DFT results

Q: What does r²SCAN with HSE06 band edges give for interstitial H in MgHgS2 (P3m1)?
A: The (1+/0) level relative to the valence band maximum is 1.71 eV and the (1+/0) level's depth below the conduction band minimum is 0.02 eV.

Task: estimate the r²SCAN with HSE06 band edges result for F on O's site in zircon-type YAsO4 (I41/amd) (remark: further charges may be stable).
Answer: (1+/1-) level relative to the valence band maximum 3.58 eV and (1+/1-) level's depth below the conduction band minimum 2.53 eV

Q: What does r²SCAN+rVV10 give for CoPtSe4 (P2/m)?
A: The repeat distance per layer in the bulk is 5.01 angstrom and the closest atomic contact between neighboring layers is 3.17 angstrom.

Task: estimate the r²SCAN+rVV10 with HSE06 band edges result for antisite selenium on the molybdenum sublattice in MoWSe4 (No. 187) (at the allowed chemical potentials that minimize its formation energy) (remark: further charges may be stable).
Answer: defect formation energy at the valence band maximum (q = +1) 3.18 eV, defect formation energy at the valence band maximum (q = 0) 3.05 eV, defect formation energy at the valence band maximum (q = -1) 3.68 eV and defect formation energy at the valence band maximum (q = -2) 4.97 eV

Task: estimate the r²SCAN result for a (001)-oriented surface of MnPr2BaS5 (No. 140) (half a plane of BaMn termination above 2 S, from the bulk band edges) (remark: 4f levels left out).
Answer: ionization energy 3.58 eV

Q: What does DD-RSH-CAM give for antisite tantalum on the indium sublattice in double perovskite TaInBa2O6 (remark: further charges may be stable)?
A: The (2+/1+) level relative to the valence band maximum is 5.36 eV, the (2+/1+) level's depth below the conduction band minimum is 1.79 eV, the (1+/0) level relative to the valence band maximum is 5.63 eV, the (1+/0) level's depth below the conduction band minimum is 1.53 eV, the (0/1-) level relative to the valence band maximum is 5.75 eV and the (0/1-) level's depth below the conduction band minimum is 1.41 eV.

Task: estimate the r²SCAN+rVV10 with HSE06 band edges result for a substitutional copper impurity at the molybdenum site in 2H-MoS2 (No. 194).
Answer: (0/1-) level relative to the valence band maximum 0.55 eV, (0/1-) level's depth below the conduction band minimum 0.92 eV, (1-/2-) level relative to the valence band maximum 1.04 eV and (1-/2-) level's depth below the conduction band minimum 0.43 eV

Task: estimate the r²SCAN+rVV10 result for PuCrO6 (No. 5).
Answer: monolayer electron affinity 6.61 eV, net moment μ_net of the free-standing layer 2 μB per formula unit, single-layer thickness (outermost atoms, center to center) 2.55 angstrom, repeat distance per layer in the bulk 4.22 angstrom and closest atomic contact between neighboring layers 2.79 angstrom

Task: estimate the r²SCAN+rVV10 result for a (010)-oriented surface of CdMgTe2 (No. 38) (half a plane of CdTe termination above MgTe, from the bulk band edges).
Answer: CBM depth below vacuum 3.29 eV

Task: estimate the r²SCAN result for a (0001)-oriented surface of Sn3La5C (No. 193) (La3Sn3 termination above La2C and, on the other side, La2C termination above La3Sn3).
Answer: surface energy averaged over both terminations 0.73 J/m^2 and directionally averaged mean tensile surface stress f -0.5 N/m

Q: What does r²SCAN give for a (0001)-oriented surface of Cu2CaSrAs2 (No. 164) (half a plane of Ca termination above CuAs) (remark: The ionisation energy lies outside the usual range, so it may be wrong)?
A: The work function is 1.61 eV.

Task: estimate the r²SCAN with HSE06 band edges result for a titanium self-interstitial in Ti2In2O7 (No. 12).
Answer: (4+/3+) level relative to the valence band maximum 2.81 eV, (4+/3+) level's depth below the conduction band minimum 2.05 eV, (3+/2+) level relative to the valence band maximum 3.45 eV, (3+/2+) level's depth below the conduction band minimum 1.41 eV, (2+/1+) level relative to the valence band maximum 3.62 eV and (2+/1+) level's depth below the conduction band minimum 1.24 eV

Task: estimate the r²SCAN result for a (100)-oriented surface of NiTmC2 (No. 38) (Tm termination above NiC2).
Answer: work function 3.90 eV

Task: estimate the r²SCAN with HSE06 band edges result for a bismuth vacancy defect in Bi2Sr2O2Se3 (No. 12) (remark: further charges may be stable).
Answer: (1+/2-) level relative to the valence band maximum 0.51 eV, (1+/2-) level's depth below the conduction band minimum 1.18 eV, (2-/3-) level relative to the valence band maximum 0.67 eV and (2-/3-) level's depth below the conduction band minimum 1.02 eV

Task: estimate the r²SCAN+rVV10 with HSE06 band edges result for a substitutional iron impurity at the germanium site in Ba2GeS4 (No. 62) (at the allowed chemical potentials that minimize its formation energy) (remark: The perfect crystal gains by a distortion that a defect or a carrier set off in another calculation, so it is probably unstable at 0 K, and these numbers are for the undistorted form).
Answer: defect formation energy at the valence band maximum (q = -4) 11.67 eV

Q: What does r²SCAN give for fluorine at an interstitial site adjacent to a substitutional strontium impurity at the zirconium site in monoclinic ZrO2 (No. 14) (remark: Sr_Zr–F_i can rearrange into a lower defect; F_i can rearrange into a lower defect)?
A: The binding energy E_b for Sr_Zr′′ + F_i′ ⇌ (Sr_Zr–F_i)′′′ (positive = bound) is 0.37 eV.

Task: estimate the r²SCAN result for the Ge–Si antisite pair in Ni4Ge3Si (No. 11) (charge: 0).
Answer: formation energy of a close antisite pair -0.03 eV

Q: What does r²SCAN give for a (110)-oriented surface of pyroxene ZnCaGe2O6 (GeO2 termination above O)?
A: The out-of-plane displacement of outer germanium atoms (positive away from the slab centre) is 0.05 angstrom.

Q: What does r²SCAN with HSE06 band edges give for Zr vacancy in Zr3O3N2 (Cmcm) (site 4c at 0 0.19 0.25, in the growth that favours it most)?
A: The defect formation energy at mid-gap is 6.64 eV.

Task: estimate the r²SCAN result for a (100)-oriented surface of Al3NiY (No. 62) (Al termination above NiAl).
Answer: out-of-plane displacement of outer aluminum atoms (positive away from the slab centre) -0.07 angstrom

Task: estimate the HSE result for a (10-10)-oriented surface of CuY3GeS7 (No. 173) (half a plane of Cu termination above 2 S, from the bulk band edges).
Answer: ionization energy 6.16 eV

Q: What does r²SCAN+rVV10 give for a (10-1)-oriented surface of C14H18O12S2Zn (No. 2) (O (out of CH2O2S) termination above H2O (out of H4O), 2 H (out of H4O), CH2OS (out of CH2O2S) and C, from the bulk band edges)?
A: The CBM depth below vacuum is 4.05 eV.

Task: estimate the HSE result for a statistically disordered mixed crystal of In0.933Bi0.067N (No. 186).
Answer: calculated energy gap 0.66 eV

Q: What does r²SCAN on a learned potential's paths give for Cu migration by the vacancy mechanism in Cu2GeS3 (Imm2) (path: the easiest that leads in all three directions)?
A: The migration energy for three-dimensional diffusion is 1.07 eV.

Task: estimate the r²SCAN result for a (103)-oriented surface of CdAg2GeS4 (No. 121) (Ag termination above S, from the bulk band edges).
Answer: ionization energy 5.75 eV

Q: What does HSE give for the (0001) surface of BaAl2O(BO3)2 (R32) (ending in half a plane of Ba over O3B, from the bulk band edges)?
A: The ionization energy is 5.21 eV.

Q: What does r²SCAN with HSE06 band edges give for antisite germanium on the zinc sublattice in ZnGeAsP (No. 9) (at the allowed chemical potentials that minimize its formation energy) (remark: further charges may be stable)?
A: The defect formation energy at mid-gap is 1.48 eV.

Q: What does HSE give for a statistically disordered mixed crystal of (Lu0.75Bi0.25)2Sn2O7 (No. 227)?
A: The calculated energy gap is 4.51 eV.

Task: estimate the r²SCAN result for a (100)-oriented surface of Ti4La2O11 (No. 15) (O termination above La).
Answer: γ_surf 0.98 J/m^2

Q: What does r²SCAN give for the (001) surface of Tl2Zn(SO4)2·6H2O (P21/c) (ending in H (out of OH2) over half a plane of H, OH (out of OH2), 2 O, H, Tl, O, SH, O, O, H, ZnO2, H, O, O, SH, O, Tl, H, 2 O, OH2, 2 H, OH2 and 2 O)?
A: The calculated surface bandgap E_g is 4.81 eV.

Q: What does r²SCAN+U give for the (10-1) surface of Sr2MnMoO6 (P21/c) (ending in O over O and O, from the bulk band edges)?
A: The ionization energy is 5.12 eV.

Q: What does HSE give for C on O's site in BeSeO3·H2O (P212121) (site 4a at 0.21 0.83 0.88)?
A: The (4+/3+) level relative to the valence band maximum is 0.71 eV, the (4+/3+) level's depth below the conduction band minimum is 5.87 eV, the (3+/2+) level relative to the valence band maximum is 0.75 eV, the (3+/2+) level's depth below the conduction band minimum is 5.83 eV, the (2+/1+) level relative to the valence band maximum is 1.75 eV and the (2+/1+) level's depth below the conduction band minimum is 4.82 eV.